* SrLa3Rh8 (R3m), neutral Sr on the La site (Sr_La) (next to 1 La, 12 Rh and 3 Sr), simulation box of 36 atoms: HSE06 electronic DOS in a window of about ±0.4 eV centered on the Fermi energy 0.502 states/eV per atom
* K2RbAuBr2 (Imm2): PBEsol Debye temperature Θ_D from the average sound velocity 131.8 K
* HfMoZr4N6 (Pm): rMS-RPBEl volume per atom 11.7 Å³ per atom
* Mg2VI6 (C2/m), two-dimensional (2D) nanosheet, 2 monolayers: HSE06+D3(BJ) (remark: doubtful) electron band mass 1.36 m_e